{"compound": "β-Si3N4(0001) functionalized with NH2 at 6.0/nm² and NH at 6.0/nm²", "system": "loss peak (mostly the N-H stretch of hydrogen-bonded NH2 bonded to Hf and Si) in the infrared difference spectrum (after less before, reacting groups only, field normal to the surface, 20 cm-1 line width) of the step N-H* + N-HfCl3* → (N)2HfCl2* + HCl (earlier: HfCl4 binds at N-H and loses Cl as HCl), 1.5 nm² surface cell", "method": "r2SCAN+rVV10", "remark": "not checked against measurements; the product may have lower forms", "IR intensity loss per cell (equivalent single line of the same peak height) [km/mol]": 30}
{"compound": "clean (1-102) face of Al2O3 in the alpha phase", "system": "intact adsorbed EtSH, at a coverage of 0.82/nm²", "method": "r2SCAN on r2SCAN+rVV10 geometries", "remark": "at best metastable, as a reacted form is lower", "ΔVL on adsorption with respect to the adsorbate-free substrate [eV]": -0.60}
{"compound": "amorphous Ga-Zn oxide (Ga:Zn = 1:1)", "system": "O atom (bonded to 2 Ga and 1 Zn; 2.36 Å from the defect) at an O vacancy holding two H (charge +2; as one H on metal and a hydroxyl; the missing O was bonded to 2 Ga and 1 Zn; nearest metals Ga at 1.7 Å, Ga at 1.9 Å, Zn at 2.3 Å, Zn at 2.7 Å and Ga at 3.4 Å)", "method": "r2SCAN meta-GGA", "remark": "not checked against measurements; a learned potential made the glass; without the cell's charged background, about 0.2 eV higher per unit of positive charge; with the core hole its sign may differ", "initial-state O 1s core-level binding energy shift relative to the O average in the defect-free film [eV]": 0.40, "initial-state chemical shift of the O 1s XPS binding energy from the same atom's defect-free value [eV]": 0.23}
{"compound": "AuAl2 (purple plague)", "space_group": "Fm-3m", "system": "Ir_Au defect", "method": "PBEsol on r2SCAN geometries", "remark": "not checked against measurements", "Ir impurity formation energy, referenced to bulk Ir and bulk Au [eV]": -0.89}
{"compound": "hydroxylated monoclinic ZrO2(-111), with 4.5 bridging OH per nm²", "system": "surface O atom (bonded to 2 Zr; accepting an H bond from N; 0.4 Å below the adsorbate-free surface's top heavy atom) beside reacted Hf(NEt2)4 (turned into C16H41HfN4 (with H from the slab, on O)), coverage 0.56 per nm²", "method": "HSE06 ΔSCF on r2SCAN+rVV10 geometries", "remark": "its lab check passed, but had no case like this; other products may be lower", "O 1s binding energy (referenced to the vacuum level of the adsorbate-free surface, calibrated to one measured line) [eV]": 533.52, "O 1s binding energy shift relative to the substrate peak [eV]": -1.12}
{"compound": "amorphous gallium-zinc oxide (5:1 Ga:Zn)", "system": "Ga atom (bonded to 4 O; 3.07 Å from the defect) at an O vacancy (charge +2; the missing O was bonded to 3 Ga; nearest metals Ga at 2.0 Å, Ga at 2.2 Å, Ga at 2.2 Å, Ga at 3.1 Å and Ga at 3.6 Å)", "method": "r2SCAN meta-GGA", "remark": "not checked against measurements; a learned potential made the glass; without the cell's charged background, about 0.2 eV higher per unit of positive charge; with the core hole its sign may differ", "initial-state Ga 1s core-level binding energy shift relative to the Ga average in the defect-free film [eV]": 0.13, "initial-state chemical shift of the Ga 1s XPS binding energy from the same atom's defect-free value [eV]": 0.40}
{"compound": "amorphous gallium-zinc oxide (1:5 Ga:Zn)", "system": "O atom (neighbours Zn at 1.93 Å (which has 4 O), Zn at 1.96 Å (3 O), Zn at 2.03 Å (4 O), Zn at 2.05 Å (4 O); 3.23 Å from the defect) at an O vacancy holding one H (charge 0; as H on metal; the missing O was bonded to 4 Zn; nearest metals Zn at 1.9 Å, Zn at 1.9 Å, Zn at 2.2 Å, Zn at 2.7 Å and Zn at 2.9 Å)", "method": "r2SCAN meta-GGA", "remark": "not checked against measurements; a learned potential made the glass; it may ionize in a larger cell; this form is never the stable one in HSE06", "one-third of the trace of the ¹⁷O hyperfine tensor [MHz]": -47.9, "¹⁷O hyperfine principal value (smallest in magnitude) [MHz]": -40.4, "principal ¹⁷O hyperfine coupling constant of intermediate magnitude [MHz]": -40.5, "principal value of A(¹⁷O) with the largest magnitude [MHz]": -62.8}
{"compound": "gas-phase reaction GaF3 + H2O2 → Ga(OOH)F2 + HF", "method": "collision-limit rate theory on ωB97M-V//ωB97X-D3(BJ)", "remark": "this method missed its lab check on rates; no saddle was found, and the real rate may be far lower", "common logarithm of an upper bound on the high-pressure-limit reaction probability per collision at 100 °C": -3.8, "common logarithm of an upper bound on the high-pressure-limit reaction probability per collision at 200 °C": -3.1, "common logarithm of an upper bound on the high-pressure-limit reaction probability per collision at 300 °C": -2.6, "common logarithm of an upper bound on the high-pressure-limit reaction probability per collision at 400 °C": -2.2}
{"compound": "surface reaction AlH(CH3)2(ads) + RuF5(ads) → AlH(CH3)2F(ads) + RuF4(ads) on Al/Ru-terminated RuAl(110)", "method": "harmonic transition-state theory on r2SCAN+rVV10//rev-vdW-DF2", "remark": "the same calculation in rev-vdW-DF2 missed its lab check on barriers; close to its periodic image, so may depend on the cell's size; only an estimate, as no saddle converged; the slab's lower magnetic state isn't used", "200 °C forward rate constant per site at unit coverages, log10(k/s⁻¹)": 4.4, "300 °C forward rate constant per site at unit coverages, log10(k/s⁻¹)": 5.9, "400 °C forward rate constant per site at unit coverages, log10(k/s⁻¹)": 7.0}
{"compound": "wurtzite AlN", "space_group": "P63mc", "system": "Hf on Al's site next to Mg on Al's site, charge -1, spin 1/2, about Cs symmetry, nucleus: N with 3 Al at 1.87 to 1.89 Å and 1 Hf at 2.12 Å, 2.12 Å from the atom with the most spin", "method": "r2SCAN on HSE06 geometries", "quadrupolar coupling constant CQ for nitrogen-14 [MHz]": 0.60, "∫(ρ↑ − ρ↓) dV over the atom's Voronoi cell [electrons]": 0.050}
{"compound": "bare Cu(100)", "system": "C atom (bonded to 3 H and Si; one of 3 alike) of intact adsorbed SiMe3Cl, coverage 0.99 per nm²", "method": "r2SCAN on r2SCAN+rVV10 geometries", "remark": "the hole is probably overscreened in this small cell", "final-state Bader charge of C, including the core-hole charge [e]": -1.47, "increase in the adsorbate's Bader electron population with the core hole (an overestimate of the charge transfer)": 0.32}
{"compound": "amorphous oxide with a metal composition of In:Ga:Zn = 2:1:3", "system": "In atom (bonded to 6 O at 2.11 to 2.31 Å), non-defective cell, melt-quench realization 4", "method": "HSE06 on r2SCAN geometries", "remark": "such values missed their lab check, which had only other elements; a learned potential made the glass", "¹¹⁵In nuclear quadrupole coupling constant (C_Q) [MHz]": 222}
{"compound": "Ir(C2H4)2(acac) adsorbed on Ir(211) precovered with 5.5 H per nm²", "system": "1.82 nm² cell, acac: acetylacetonate", "method": "rev-vdW-DF2", "remark": "this method missed its lab check on clean surfaces", "ΔE_ads (negative for stable adsorption) [eV]": -2.01}
{"compound": "gaseous Ti(CH3)(NH2)Cl2", "method": "ωB97X-D3(BJ)", "permanent dipole moment [D]": 2.90}
{"compound": "decomposition of surface-bound RhCl(PF3)2 to surface-bound Rh(PF3)2 and Cl on Rh(211) with 11.2 coadsorbed B atoms per nm²", "system": "supercell area of 1.78 nm²", "method": "rev-vdW-DF2", "remark": "this method missed its lab check on clean surfaces' barriers; the surface itself rearranges; a bond is so stretched that an adsorbate may be little more than its pieces; it may split as it lands; only an estimate, as no saddle converged", "forward activation barrier from the adsorbed reactant [eV]": 0.23}
{"compound": "ZnInGaO4 (indium gallium zinc oxide)", "space_group": "R3m", "system": "Br_O defect, ordered model, O site with 1 Ga and 3 Zn neighbors, q = +1, defect density 1e20 cm⁻³, without phonon-carrier scattering", "method": "PBEsol (partly with r2SCAN force constants) + T-matrix and Boltzmann transport", "remark": "the same calculation in r2SCAN missed its lab check on dopants that give free carriers; the real, disordered material conducts heat much less well", "average defect scattering rate of 0.5 THz phonons from mass contrast alone [ns⁻¹]": 0.0056, "average defect scattering rate of 1 THz phonons from mass contrast alone [ns⁻¹]": 0.098, "average defect scattering rate of 1.5 THz phonons from mass contrast alone [ns⁻¹]": 0.61, "average defect scattering rate of 2 THz phonons from mass contrast alone [ns⁻¹]": 2.8, "average defect scattering rate of 3 THz phonons from mass contrast alone [ns⁻¹]": 20, "average defect scattering rate of 4 THz phonons from mass contrast alone [ns⁻¹]": 24}
{"compound": "antipolar Pbca phase of ZrO2 with 3.12% of anion sites occupied by N and 1.56% of O sites left vacant for charge compensation", "system": "clamping: polar-phase (001) plane at +2% biaxial strain, orientation: lowest in energy for this phase, cell: Zr32O61N2", "method": "r2SCAN+rVV10", "cell volume per cation [Å3]": 34.44, "in-plane film stress, averaged over the two in-plane directions (tensile > 0) [GPa]": 6.6}
{"compound": "ordered Mg0.25Zn0.75Se", "space_group": "P-43m", "system": "Ru_Zn defect, alloy with an ordered atomic arrangement", "method": "r2SCAN meta-GGA", "Bader charge on Ru for defect charge state q = +2 [e]": 0.60, "Bader charge on Ru for defect charge state q = +1 [e]": 0.57, "Bader charge on Ru for defect charge state q = 0 [e]": 0.65, "Bader charge on Ru for defect charge state q = -1 [e]": 0.35}
{"compound": "Si dangling bond backed by three O close to the nitrided-SiO2/Si0.75Ge0.25(110) interface, with Si0.75Ge0.25(110) strained to match Si", "system": "6.1 Å into the amorphous SiO2 from interface 1, total charge +1, reaction: Si-H + H on an anion → bare Si + H2", "method": "r2SCAN meta-GGA", "remark": "one path at one site in one model; only H's modes are counted; the same calculation in HSE06 missed its lab check", "zero-point vibrational energy (ZPVE) correction to the forward barrier height, with H [eV]": -0.122, "zero-point energy contribution to the forward reaction barrier for deuterium [eV]": -0.086, "zero-point correction to the reverse barrier with hydrogen [eV]": 0.010, "ZPVE correction to the reverse reaction barrier with D [eV]": 0.007, "ZPE correction to ΔE_rxn with ordinary hydrogen (protium) [eV]": -0.132, "ZPE correction to the reaction energy (D) [eV]": -0.093}
{"compound": "bare Mo(110) slab", "system": "N atom (in C2H6N; bonded to 2 C, and to 2 Mo of the surface; one of 2 alike) of the adsorbed product of the step Ti(NMe2)3* → Ti(NMe2)2* + NMe2* (earlier: Ti(NMe2)4 dissociates at its bond to NMe2), at a coverage of 0.89/nm²", "method": "RPBE ΔSCF on r2SCAN+rVV10 geometries", "remark": "not checked against measurements; the product may have lower forms", "N 1s binding energy shift with respect to N bound to 2 C and one Ti in gas-phase TDMAT (work function of the adsorbate-free surface added) [eV]": 0.16}
{"compound": "bare Pd(111) slab", "system": "surface Pd atom (bonded to 9 Pd, and to F of the adsorbate; level with the adsorbate-free surface's top heavy atom; one of 6 alike) beside reacted F2 (split into 2 × F (on Pd)), at a coverage of 0.95/nm²", "method": "RPBE ΔSCF on r2SCAN+rVV10 geometries", "remark": "its lab check passed, but had no case like this; other products may be lower", "EB(Pd 3d5/2) (EF = 0, calibrated to one experimental line) [eV]": 334.78, "Pd 3d5/2 binding energy shift relative to the substrate peak [eV]": -0.30}
{"compound": "missing O atom near the interface of SiO2 with 4H-SiC(1-100)", "system": "layer: amorphous SiO2, distance from interface 1: 4.4 Å, bonded atoms: 2 Si", "method": "r2SCAN meta-GGA", "remark": "one site in one model; shallow levels aren't counted", "thermodynamically stable charge state with EF at the 4H-SiC valence band maximum [e]": 2, "stable charge state for EF at the 4H-SiC conduction band minimum [e]": 0.00}
{"compound": "amorphous indium-zinc oxide (1:3 In:Zn)", "system": "Zn atom (bonded to 4 O; 3.91 Å from the defect) at interstitial H (charge -1; as a hydroxyl; nearest metals In at 2.5 Å, Zn at 2.5 Å, Zn at 2.6 Å, Zn at 2.6 Å and Zn at 2.7 Å)", "method": "LAK on r2SCAN geometries", "remark": "such values missed their lab check; a learned potential made the glass; it may ionize in a larger cell; metals trap two of the electrons, and in HSE06 such forms are almost never as stable as charge +1; includes a lasting rearrangement of the glass; the sign means little, as η is near 1", "C_Q(⁶⁷Zn) [MHz]": -22.6}
{"compound": "transition state of the gas-phase abstraction Pt(CH3)3Cp + O → Pt(CH2)(CH3)2Cp + OH", "system": "via the spin-triplet route", "method": "ωB97X-D3(BJ)", "breaking C–H bond length [angstrom]": 1.24, "Mayer bond order (MBO) of the C–H bond being broken": 0.65, "distance between the O and H atoms of the bond being made [angstrom]": 1.30, "Mayer bond order between the bond-forming O and H atoms": 0.40}